When rock salt LiCl (Fm-3m, No. 225) (at 3 GPa) is calculated with DFT-LDA, the average electron effective mass is 0.40 mₑ. When HfSiN2O (P21, No. 4) is calculated with PBE+U (remark: doubtful), the average electron effective mass is 2.89 mₑ. We ran DFT (PBE) on anatase-type ZrO2 (I41/amd) and found that its average electron effective mass is 0.64 mₑ. When Mn2BiCl (P-6m2) is calculated with DFT (PBE) (remark: doubtful: the gap is so narrow that the bands may be inverted), the average electron effective mass is 0.26 mₑ.